DFT results

When interstitial Ar (Ar_i) in rutile germanium dioxide (in the most stable geometry along its diffusion pathway) is calculated with DFT-PBEsol (remark: not checked against measurements), the relaxation volume (charge 0) is 21.9 Å³. When Mg on Zr's site next to Y on Zr's site in monoclinic ZrO2 (P21/c) (in its lowest form at each charge) is calculated with DFT-HSE06 (remark: the pair may not be bound; not checked against measurements), the relaxation volume (charge -3, Fermi level at the valence band top) is 7.7 Å³, the relaxation volume (charge -3, Fermi level at the conduction band bottom) is 9.4 Å³, the slope of the formation energy with tensile biaxial strain in the (001) plane (charge -3, Fermi level at the valence band top) is -240 meV/% and the slope of the formation energy with tensile strain under uniaxial stress along [100] (charge -3, Fermi level at the valence band top) is -153 meV/%.